Computed values

According to ωB97X-D3(BJ), gaseous Ni(SiCl3)Cp (remark: a ground state's spin is unsure) has a permanent electric dipole moment (μ) of 5.58 D.